DFT results

According to r2SCAN+rVV10, CeKTe4 [P4/nbm, #125] has a formation energy from the elements of -1.1 eV per atom. According to r2SCAN meta-GGA, SrLa2PtO6 [P21/c] has a formation energy from the elements of -2.7 eV per atom. According to r2SCAN meta-GGA, ordered Cr2Sn0.5Ge0.5N [P-6m2, #187] has a formation energy from the elements of -0.3 eV per atom. At the r2SCAN meta-GGA level, Mg6AgSn [P4/mmm] shows a formation energy from the elements of -0.1 eV per atom. At the r2SCAN+rVV10 level, C8H8Ag2CoN6O11 [P-1, #2] shows a formation energy from the elements of -0.6 eV per atom. According to r2SCAN meta-GGA, GaBiTeO6 [P-31c, #163] has a formation energy from the elements of -1.5 eV per atom. At the r2SCAN+U level, Co2Sr3O6 [C2, #5] shows a formation energy from the elements of -2.2 eV per atom. At the r2SCAN meta-GGA level, Sn2PtMg2 [C2/m, #12] shows a formation energy from the elements of -0.4 eV per atom. At the r2SCAN+rVV10 level, C10H8N2O2 [Pc, #7] shows a formation energy from the elements of -0.2 eV per atom. According to r2SCAN+rVV10, La3GeN [P4/mbm, #127] has a formation energy from the elements of -1.1 eV per atom. At the r2SCAN meta-GGA level, Co2Pd [I4/mmm] shows a formation energy from the elements of 0.1 eV per atom. At the r2SCAN meta-GGA level, MgPd2Al2 [P-3m1] shows a formation energy from the elements of -0.7 eV per atom. At the r2SCAN+U level, KFeSiO4 [P63] shows a formation energy from the elements of -2.4 eV per atom. At the r2SCAN meta-GGA level, PbCd2Cs4Ge [Amm2, #38] shows a formation energy from the elements of -0.2 eV per atom. At the r2SCAN meta-GGA level, LiZn4As3 [R-3m] shows a formation energy from the elements of -0.3 eV per atom. At the r2SCAN+rVV10 level, ThAg2BaBr8 [P-1, #2] shows a formation energy from the elements of -1.5 eV per atom.